According to r²SCAN, Ag2Pd3Sb2 in R-3m, rhombohedral has an ε_2^inter(0.5 eV) of 30, an ε_2^inter(0.75 eV) of 31, an ε_2^inter(1 eV) of 27, an ε_2^inter(1.25 eV) of 21, an ε_2^inter(1.5 eV) of 24 and an ε_2^inter(2 eV) of 17.
According to r²SCAN, ScMgZn4 in F-43m has an ε_2^inter(3 eV) of 11 and an ε_2^inter(5 eV) of 6.4.
According to r²SCAN, Hf2PtRh in Cmcm, orthorhombic has an ε_2^inter(0.5 eV) of 47, an ε_2^inter(0.75 eV) of 31, an ε_2^inter(1 eV) of 28, an ε_2^inter(1.25 eV) of 23, an ε_2^inter(1.5 eV) of 21 and an ε_2^inter(2 eV) of 19.
At the r²SCAN level, CaPd6Al12 in R-3m shows an ε_2^inter(3 eV) of 17 and an ε_2^inter(5 eV) of 5.6.
At the r2SCAN+rVV10 level, AgBa2Sb in Amm2, orthorhombic shows an ε_2^inter(0.5 eV) of 8.1, an ε_2^inter(0.75 eV) of 5.1, an ε_2^inter(1 eV) of 6.6, an ε_2^inter(1.25 eV) of 18, an ε_2^inter(1.5 eV) of 15 and an ε_2^inter(2 eV) of 7.1.
At the r²SCAN level, AgPd2Sr in R-3m, rhombohedral shows an ε_2^inter(3 eV) of 9.6 and an ε_2^inter(5 eV) of 4.4.
At the r²SCAN level, Au4BaCa3 in P4/mmm, tetragonal shows an ε_2^inter(0.5 eV) of 49, an ε_2^inter(0.75 eV) of 24, an ε_2^inter(1 eV) of 10, an ε_2^inter(1.25 eV) of 6.7, an ε_2^inter(1.5 eV) of 5.2 and an ε_2^inter(2 eV) of 4.5.
According to r²SCAN, CoTaZr in Fddd, orthorhombic has an ε_2^inter(3 eV) of 19 and an ε_2^inter(5 eV) of 11.
According to r²SCAN, BaPd2Al9 in P6/mmm has an ε_2^inter(3 eV) of 17 and an ε_2^inter(5 eV) of 4.7.
According to r²SCAN, L10 AgAu has an ε_2^inter(3 eV) of 6.5 and an ε_2^inter(5 eV) of 4.6.
At the r2SCAN+rVV10 level, AgGeMg2Te4 in I-42m, tetragonal shows an ε_2^inter(0.5 eV) of 0.00, an ε_2^inter(0.75 eV) of 0.00, an ε_2^inter(1 eV) of 0.18, an ε_2^inter(1.25 eV) of 4.4, an ε_2^inter(1.5 eV) of 4.8 and an ε_2^inter(2 eV) of 5.1.
At the r²SCAN level, A15 Nb3Pb shows an ε_2^inter(3 eV) of 20 and an ε_2^inter(5 eV) of 9.1.
According to r²SCAN, AuHf2Ni3 in P4mm, tetragonal has an ε_2^inter(0.5 eV) of 35, an ε_2^inter(0.75 eV) of 25, an ε_2^inter(1 eV) of 15, an ε_2^inter(1.25 eV) of 12, an ε_2^inter(1.5 eV) of 10 and an ε_2^inter(2 eV) of 12.
According to r²SCAN, Sr6CaMg5 in Cmmm has an ε_2^inter(3 eV) of 4.6 and an ε_2^inter(5 eV) of 1.5.
At the r²SCAN level, AuCuIn in Imma, orthorhombic shows an ε_2^inter(0.5 eV) of 69, an ε_2^inter(0.75 eV) of 66, an ε_2^inter(1 eV) of 47, an ε_2^inter(1.25 eV) of 32, an ε_2^inter(1.5 eV) of 21 and an ε_2^inter(2 eV) of 19.
At the r2SCAN+rVV10 level, scandium monobismuthide in P63/mmc, hexagonal shows an ε_2^inter(0.5 eV) of 13, an ε_2^inter(0.75 eV) of 15, an ε_2^inter(1 eV) of 14, an ε_2^inter(1.25 eV) of 15, an ε_2^inter(1.5 eV) of 15 and an ε_2^inter(2 eV) of 16.
At the r²SCAN level, Chevrel-phase Mo3Se4 shows an ε_2^inter(0.5 eV) of 35, an ε_2^inter(0.75 eV) of 15, an ε_2^inter(1 eV) of 7.7, an ε_2^inter(1.25 eV) of 5.7, an ε_2^inter(1.5 eV) of 4.1 and an ε_2^inter(2 eV) of 13.
At the r²SCAN level, Pt3Sc2Si5 in Cmc21, orthorhombic shows an ε_2^inter(0.5 eV) of 26, an ε_2^inter(0.75 eV) of 29, an ε_2^inter(1 eV) of 24, an ε_2^inter(1.25 eV) of 22, an ε_2^inter(1.5 eV) of 22 and an ε_2^inter(2 eV) of 22.
At the r²SCAN level, AlGa2Sr2 in C2/m, monoclinic shows an ε_2^inter(0.5 eV) of 33, an ε_2^inter(0.75 eV) of 30, an ε_2^inter(1 eV) of 24, an ε_2^inter(1.25 eV) of 18, an ε_2^inter(1.5 eV) of 19 and an ε_2^inter(2 eV) of 13.
According to r²SCAN, Al4Pd3PtY2 in P-4m2, tetragonal has an ε_2^inter(0.5 eV) of 92, an ε_2^inter(0.75 eV) of 41, an ε_2^inter(1 eV) of 24, an ε_2^inter(1.25 eV) of 17, an ε_2^inter(1.5 eV) of 15 and an ε_2^inter(2 eV) of 8.1.
According to r²SCAN, Sn6TmV6 in P6/mmm, hexagonal has an ε_2^inter(3 eV) of 14 and an ε_2^inter(5 eV) of 14.
At the r²SCAN level, La2Th in I4/mmm, tetragonal shows an ε_2^inter(0.5 eV) of 106, an ε_2^inter(0.75 eV) of 78, an ε_2^inter(1 eV) of 72, an ε_2^inter(1.25 eV) of 53, an ε_2^inter(1.5 eV) of 43 and an ε_2^inter(2 eV) of 26.
At the r²SCAN level, FeCuSb2 in P-3m1 shows an ε_2^inter(0.5 eV) of 88, an ε_2^inter(0.75 eV) of 69, an ε_2^inter(1 eV) of 50, an ε_2^inter(1.25 eV) of 36, an ε_2^inter(1.5 eV) of 32 and an ε_2^inter(2 eV) of 24.
According to r²SCAN, Cu5In in C2/m, monoclinic has an ε_2^inter(3 eV) of 10 and an ε_2^inter(5 eV) of 6.1.
At the r²SCAN level, RhRuY2 in P4/mmm, tetragonal shows an ε_2^inter(0.5 eV) of 45, an ε_2^inter(0.75 eV) of 36, an ε_2^inter(1 eV) of 26, an ε_2^inter(1.25 eV) of 16, an ε_2^inter(1.5 eV) of 13 and an ε_2^inter(2 eV) of 10.
According to r2SCAN+rVV10, elemental antimony in Cmce, orthorhombic has an ε_2^inter(3 eV) of 23 and an ε_2^inter(5 eV) of 6.8.
According to r²SCAN, MoW2 in Fmmm, orthorhombic has an ε_2^inter(3 eV) of 24 and an ε_2^inter(5 eV) of 24.
According to r²SCAN, Ba2O6TcZn in Fm-3m, cubic has an ε_2^inter(3 eV) of 7.5 and an ε_2^inter(5 eV) of 0.86.
According to r²SCAN, Hf3AuC in Cmcm has an ε_2^inter(3 eV) of 7.7 and an ε_2^inter(5 eV) of 7.2.
According to r2SCAN+rVV10, As2Ba2Ni in C2/m, monoclinic has an ε_2^inter(0.5 eV) of 17, an ε_2^inter(0.75 eV) of 6.4, an ε_2^inter(1 eV) of 4.8, an ε_2^inter(1.25 eV) of 12, an ε_2^inter(1.5 eV) of 14 and an ε_2^inter(2 eV) of 11.
At the r²SCAN level, Ni5Zn in P-62m, hexagonal shows an ε_2^inter(0.5 eV) of 72, an ε_2^inter(0.75 eV) of 49, an ε_2^inter(1 eV) of 41, an ε_2^inter(1.25 eV) of 32, an ε_2^inter(1.5 eV) of 26 and an ε_2^inter(2 eV) of 17.
According to r²SCAN, Ca5SrZn4 in P4/mmm, tetragonal has an ε_2^inter(0.5 eV) of 52, an ε_2^inter(0.75 eV) of 24, an ε_2^inter(1 eV) of 12, an ε_2^inter(1.25 eV) of 8.1, an ε_2^inter(1.5 eV) of 12 and an ε_2^inter(2 eV) of 6.1.